compound & system & functional & remark & result \\
\hline
borophosphosilicate glass (BPSG) with 3 B and 2 P atoms per 14 Si atoms (Si$_{28}$B$_{6}$P$_{4}$O$_{75}$ cell) & reaction Si-O + HCl → Si-Cl + H-O of one molecule with one Si-O bond, pre-reaction complex at a representative 1.6 Å Si–O bond, attacked Si coordinated by 4 O, leaving O by 2 Si at 138° to that bond & r2SCAN+rVV10 & the glass is a bond-switching model & d(Si–O) between the attacked and leaving atoms 1.60 Å; Si(attacked)–Cl(molecule) distance 4.68 Å; distance between the Cl of the molecule and the transferred H 1.30 Å; interatomic distance between the departing O and the migrating H 4.62 Å \\
vitreous La$_{2}$Si$_{2}$O$_{7}$ & reaction Si-O + H2 → Si-H + H-O of one molecule with one Si-O bond, product state of a bond of 1.61 Å taken as typical, attacked Si having 4 O neighbours, leaving O having 1 Si and 2 La neighbours at 95° and 139° from the bond & r2SCAN+rVV10 & a learned potential made the glass; other bonds change too; the attacked bond doesn't fully break & d(Si–O) between the attacked and leaving atoms 1.85 Å; distance from the molecule-derived attacking H to the attacked Si site 1.53 Å; d(H_attacking–H_transferred) 3.06 Å; interatomic distance between the departing O and the migrating H 1.00 Å \\